Calculated properties

Fe$_6$Co (I4/mmm) by EAM (force field) => elastic stiffness constant C$_{44}$ 120.5 GPa, ν$_H$ 0.306, longitudinal sound velocity v$_l$ (polycrystalline) 5.868 km s⁻¹, polycrystalline transverse sound velocity 3.101 km s⁻¹, Debye temperature (elastic) 455.4 K
MoSiC2 (P-4m2) by MACE-MPA-0 (machine-learned potential) => elastic stiffness constant C$_{44}$ 58.02 GPa, ν$_H$ 0.305
CaPt$_2$Ga$_2$ (P4/nmm) by PET-MAD-S 1.6 (machine-learned potential) => elastic stiffness constant C$_{44}$ 32.29 GPa, ν$_H$ 0.398, longitudinal sound velocity v$_l$ (polycrystalline) 3.475 km s⁻¹, polycrystalline transverse sound velocity 1.431 km s⁻¹, Debye temperature (elastic) 181.4 K
SrIn2Ge2O8 (P-3) by DFT-PBEsol => elastic stiffness constant C$_{44}$ 13.78 GPa, maximum zone-centre vibrational frequency of the computational cell 966.0 cm⁻¹, ν$_H$ 0.395, longitudinal sound velocity v$_l$ (polycrystalline) 4.798 km s⁻¹, polycrystalline transverse sound velocity 2.002 km s⁻¹, Debye temperature (elastic) 262.6 K
Ba$_2$AuO$_2$F (R$\bar{3}$m) by DFT-r2SCAN => elastic stiffness constant C$_{44}$ 12.45 GPa, ν$_H$ 0.386, longitudinal sound velocity v$_l$ (polycrystalline) 3.079 km s⁻¹, polycrystalline transverse sound velocity 1.326 km s⁻¹, Debye temperature (elastic) 158.5 K
Al5P2AsSb2 (R3m) by MACE-MPA-0 (machine-learned potential) => elastic stiffness constant C$_{44}$ 28.20 GPa, ν$_H$ 0.316, Vickers hardness (empirical model) 4.571 GPa, longitudinal sound velocity v$_l$ (polycrystalline) 5.668 km s⁻¹, polycrystalline transverse sound velocity 2.940 km s⁻¹, Debye temperature (elastic) 337.6 K
Ti5Co4Cu (P4/mmm) by EAM (force field) => elastic stiffness constant C$_{44}$ 86.86 GPa, ν$_H$ 0.385, longitudinal sound velocity v$_l$ (polycrystalline) 5.165 km s⁻¹, polycrystalline transverse sound velocity 2.232 km s⁻¹, Debye temperature (elastic) 309.3 K
Sr$_6$Pt$_2$Pd (P$\bar{3}$1m) by MACE-MPA-0 (machine-learned potential) => elastic stiffness constant C$_{44}$ 14.42 GPa, ν$_H$ 0.301, longitudinal sound velocity v$_l$ (polycrystalline) 2.915 km s⁻¹, polycrystalline transverse sound velocity 1.556 km s⁻¹, Debye temperature (elastic) 152.7 K
Ti$_5$GaSb$_2$ (I4/mcm) by PET-OMat-S (machine-learned potential) => elastic stiffness constant C$_{44}$ 45.70 GPa, ν$_H$ 0.280, longitudinal sound velocity v$_l$ (polycrystalline) 5.498 km s⁻¹, polycrystalline transverse sound velocity 3.040 km s⁻¹, Debye temperature (elastic) 386.1 K
V$_4$Fe$_4$Ir$_5$ (I4/m) by SevenNet-l3i5 (machine-learned potential) => elastic stiffness constant C$_{44}$ 140.3 GPa, ν$_H$ 0.368, longitudinal sound velocity v$_l$ (polycrystalline) 4.931 km s⁻¹, polycrystalline transverse sound velocity 2.254 km s⁻¹, Debye temperature (elastic) 321.6 K
BeCdPb$_2$As$_4$ (I$\bar{4}$2m) by MACE-MPA-0 (machine-learned potential) => elastic stiffness constant C$_{44}$ 22.41 GPa, maximum zone-centre vibrational frequency of the computational cell 479.1 cm⁻¹, ν$_H$ 0.361, longitudinal sound velocity v$_l$ (polycrystalline) 3.446 km s⁻¹, polycrystalline transverse sound velocity 1.607 km s⁻¹, Debye temperature (elastic) 179.9 K
Co$_3$PtNi$_2$ (P3m1) by PET-OMat-S (machine-learned potential) => elastic stiffness constant C$_{44}$ 84.10 GPa, ν$_H$ 0.275, longitudinal sound velocity v$_l$ (polycrystalline) 5.365 km s⁻¹, polycrystalline transverse sound velocity 2.987 km s⁻¹, Debye temperature (elastic) 433.7 K
YInSe$_2$ (R3m) by DFT-r2SCAN => elastic stiffness constant C$_{44}$ 14.49 GPa, ν$_H$ 0.286, longitudinal sound velocity v$_l$ (polycrystalline) 3.488 km s⁻¹, polycrystalline transverse sound velocity 1.908 km s⁻¹, Debye temperature (elastic) 206.6 K
Ag$_3$Cu$_2$Al$_2$ (R3m) by EAM (force field) => elastic stiffness constant C$_{44}$ 33.00 GPa, ν$_H$ 0.359, longitudinal sound velocity v$_l$ (polycrystalline) 4.710 km s⁻¹, polycrystalline transverse sound velocity 2.207 km s⁻¹, Debye temperature (elastic) 296.0 K
YPt$_2$Al (P6$_3$/mmc) by MACE-MPA-0 (machine-learned potential) => elastic stiffness constant C$_{44}$ 55.27 GPa, ν$_H$ 0.304, longitudinal sound velocity v$_l$ (polycrystalline) 4.136 km s⁻¹, polycrystalline transverse sound velocity 2.194 km s⁻¹, Debye temperature (elastic) 272.9 K
Pt2Ag3 (R-3m) by PET-MAD-S 1.6 (machine-learned potential) => elastic stiffness constant C$_{44}$ 23.29 GPa, ν$_H$ 0.354, longitudinal sound velocity v$_l$ (polycrystalline) 3.742 km s⁻¹, polycrystalline transverse sound velocity 1.780 km s⁻¹, Debye temperature (elastic) 234.9 K
RuTlF6 (R-3m) by SevenNet-0 (machine-learned potential) => elastic stiffness constant C$_{44}$ 4.47 GPa, ν$_H$ 0.342, longitudinal sound velocity v$_l$ (polycrystalline) 2.289 km s⁻¹, polycrystalline transverse sound velocity 1.122 km s⁻¹, Debye temperature (elastic) 146.4 K
CdHgSSe (P3m1) by DFT (LDA) => elastic stiffness constant C$_{44}$ 9.91 GPa, ν$_H$ 0.413, longitudinal sound velocity v$_l$ (polycrystalline) 3.415 km s⁻¹, polycrystalline transverse sound velocity 1.314 km s⁻¹, Debye temperature (elastic) 149.5 K
PdCuIn$_4$ (I422) by PET-OMAD-S (machine-learned potential) => elastic stiffness constant C$_{44}$ 14.07 GPa, ν$_H$ 0.389, longitudinal sound velocity v$_l$ (polycrystalline) 3.437 km s⁻¹, polycrystalline transverse sound velocity 1.465 km s⁻¹, Debye temperature (elastic) 183.1 K
RbMnVBr$_6$ (P312) by PET-OMat-S (machine-learned potential) => elastic stiffness constant C$_{44}$ 5.12 GPa, ν$_H$ 0.311, longitudinal sound velocity v$_l$ (polycrystalline) 2.493 km s⁻¹, polycrystalline transverse sound velocity 1.305 km s⁻¹, Debye temperature (elastic) 133.0 K
Sn$_3$P$_2$Se$_6$ (P$\bar{3}$) by PET-OMAD-S (machine-learned potential) => elastic stiffness constant C$_{44}$ 20.79 GPa, ν$_H$ 0.362, longitudinal sound velocity v$_l$ (polycrystalline) 3.175 km s⁻¹, polycrystalline transverse sound velocity 1.475 km s⁻¹, Debye temperature (elastic) 166.4 K
Mg$_5$Zr$_4$ (I4/mmm) by SevenNet-l3i5 (machine-learned potential) => elastic stiffness constant C$_{44}$ 41.52 GPa, ν$_H$ 0.310, longitudinal sound velocity v$_l$ (polycrystalline) 4.786 km s⁻¹, polycrystalline transverse sound velocity 2.512 km s⁻¹, Debye temperature (elastic) 293.9 K
TiCo8 (I4/mmm) by SevenNet-0 (machine-learned potential) => elastic stiffness constant C$_{44}$ 101.7 GPa, maximum zone-centre vibrational frequency of the computational cell 246.6 cm⁻¹, ν$_H$ 0.295, longitudinal sound velocity v$_l$ (polycrystalline) 5.148 km s⁻¹, polycrystalline transverse sound velocity 2.777 km s⁻¹, Debye temperature (elastic) 413.7 K
Au$_5$Ag$_4$Zn (P4/mmm) by SevenNet-0 (machine-learned potential) => elastic stiffness constant C$_{44}$ 11.77 GPa, ν$_H$ 0.456, longitudinal sound velocity v$_l$ (polycrystalline) 2.921 km s⁻¹, polycrystalline transverse sound velocity 0.835 km s⁻¹, Debye temperature (elastic) 108.8 K
CaCuAl (I4/mmm) by MACE-MPA-0 (machine-learned potential) => elastic stiffness constant C$_{44}$ 26.50 GPa, ν$_H$ 0.262, longitudinal sound velocity v$_l$ (polycrystalline) 5.073 km s⁻¹, polycrystalline transverse sound velocity 2.882 km s⁻¹, Debye temperature (elastic) 340.7 K
NiAs-type AlAs (P63/mmc) by DFT-PBEsol => elastic stiffness constant C$_{44}$ 35.21 GPa, ν$_H$ 0.308, longitudinal sound velocity v$_l$ (polycrystalline) 5.529 km s⁻¹, polycrystalline transverse sound velocity 2.911 km s⁻¹, Debye temperature (elastic) 369.3 K; vs experiment: AlAs (F-43m): Poisson's ratio 0.27, longitudinal speed of sound 5.7 km/s (approximate, derived from GaAs/AlAs superlattice line frequencies with elastic model, along growth axis, Raman folded acoustic phonons); AlAs (sphalerite, F-43m): Debye temperature 417 K
Ge$_2$Si$_7$C (R3m) by PET-OMAD-S (machine-learned potential) => elastic stiffness constant C$_{44}$ 45.44 GPa, ν$_H$ 0.270, Vickers hardness (empirical model) 7.580 GPa, longitudinal sound velocity v$_l$ (polycrystalline) 7.063 km s⁻¹, polycrystalline transverse sound velocity 3.965 km s⁻¹, Debye temperature (elastic) 497.6 K
potassium iododichloride (P6$_3$/mmc) by SevenNet-0 (machine-learned potential) (remark: doubtful: it relaxed to a cell whose proportions differ from the given one's by over 8%) => elastic stiffness constant C$_{44}$ 0.59 GPa, ν$_H$ 0.442, longitudinal sound velocity v$_l$ (polycrystalline) 2.312 km s⁻¹, polycrystalline transverse sound velocity 0.743 km s⁻¹, Debye temperature (elastic) 71.45 K
Sr2CuSb (I4/mmm) by DFT-PBEsol => elastic stiffness constant C$_{44}$ 20.86 GPa, ν$_H$ 0.244, longitudinal sound velocity v$_l$ (polycrystalline) 3.668 km s⁻¹, polycrystalline transverse sound velocity 2.135 km s⁻¹, Debye temperature (elastic) 229.8 K
Ca$_2$AuO$_2$Cl (R$\bar{3}$m) by DFT-HSE06 => elastic stiffness constant C$_{44}$ 17.80 GPa, ν$_H$ 0.330, longitudinal sound velocity v$_l$ (polycrystalline) 4.355 km s⁻¹, polycrystalline transverse sound velocity 2.195 km s⁻¹, Debye temperature (elastic) 274.3 K
Cd2GeSiP4 (I-4) by MACE-MPA-0+D3(BJ) (machine-learned potential) => elastic stiffness constant C$_{44}$ 35.65 GPa, ν$_H$ 0.352, longitudinal sound velocity v$_l$ (polycrystalline) 5.211 km s⁻¹, polycrystalline transverse sound velocity 2.493 km s⁻¹, Debye temperature (elastic) 299.0 K
RuRh$_3$ (P4/mmm) by SevenNet-0 (machine-learned potential) => elastic stiffness constant C$_{44}$ 76.96 GPa, ν$_H$ 0.397, longitudinal sound velocity v$_l$ (polycrystalline) 5.226 km s⁻¹, polycrystalline transverse sound velocity 2.158 km s⁻¹, Debye temperature (elastic) 300.2 K; vs experiment: Rh0.75Ru0.25 (alloy, Fm-3m): Debye temperature 396.9 K (calorimetric, from 1.4 to 4.2 K data, low-temperature specific heat)